1. Ga2SbSe [P-3m1]: optB88-vdW atomic volume 28.0 Å3/atom
2. La2Co2Si2I [P-4m2]: r²SCAN atomic volume 23.8 Å3/atom
3. As2FeGaO8 [C2]: r2SCAN+U atomic volume 15.4 Å3/atom
4. NiPt2Sn6 [Immm]: r²SCAN atomic volume 21.9 Å3/atom